At the HSE06 on a learned potential's paths level, Cu vacancy diffusion in delafossite CuLaO₂ (ion charge: 1, path: the easiest) shows a migration barrier of 1.62 eV.
At the r2SCAN level, the (102) surface of V6O11 (space group P-1) (ending in half a plane of O over half a plane of O and 2 O) shows a surface energy of 1.10 J/m².